Computed values

DFT-r2SCAN predicts that RhAuBi₂ (P3̄m1) has a ρ(300 K) for 8 nm × 8 nm wire from r2SCAN of 28.0 μΩ·cm.
DFT-r2SCAN predicts that LaNi₂Al₄Si (Immm) has a ρ(300 K) for 8 nm × 8 nm wire from r2SCAN of 34.0 μΩ·cm.
DFT-r2SCAN predicts that NaLi₂PdAu₂ (P4/mmm) has a ρ(300 K) for 8 nm × 8 nm wire from r2SCAN of 13.1 μΩ·cm.
DFT-r2SCAN gives WRh₃ (P6₃/mmc) a ρ(300 K) for 8 nm × 8 nm wire from r2SCAN of 25.1 μΩ·cm.